Simulation summary

- Li2ReBr6 (space group No. 162): r²SCAN+rVV10 density 4.90 g/cm³, energy above competing phases -33 meV/atom, cohesive energy 3.26 eV/atom
- stannite-type CuZn2GaSe4: derived from a search for surface states (r²SCAN) (remark: may differ on a face or cut of like energy) share of the crystal's semilocal gap that the face keeps 100 %
- TmPt8 (space group No. 139): r²SCAN (remark: 4f levels left out) calculated band gap 0.00 eV
- half-Heusler ZrPtSn: r²SCAN+rVV10 shear modulus 72 GPa, Young's modulus 186 GPa
- MnNi3Ga (space group No. 15): r²SCAN volume 11.6 Å³ per atom
- Mg16TiSn7Ge8P32(102) surface (space group No. 82): r²SCAN surface energy 0.84 J/m²
- GdSb2O4I (space group No. 123): r²SCAN net moment 0.00 μB per atom
- AgMgInSe3 (space group No. 8): HSE volume 27.7 Å³ per atom
- brannerite-type magnesium metavanadate: r²SCAN+rVV10 density 3.76 g/cm³, energy above competing phases -8 meV/atom, cohesive energy 5.90 eV/atom
- Ag2CdGeTe2S2 (space group No. 5): a search for surface states (r²SCAN) (remark: a narrow gap among heavy atoms, without spin-orbit coupling) calculated reach of empty surface states into the gap 0.00 eV, calculated reach of filled surface states into the gap 0.00 eV, calculated part of the gap that surface states fill 0.00 eV
- Ti4Ni4Si7 (space group No. 139), neutral v_{Ti} center, under titanium-rich conditions: r²SCAN defect formation energy 2.95 eV
- CdSc2S4 (space group No. 227): r²SCANh calculated least direct gap 1.97 eV, calculated band gap with spin-orbit coupling 1.94 eV, density 3.52 g/cm³, energy above competing phases -25 meV/atom [experiment: optical gap = 2.3 eV (spinel, optical absorption)]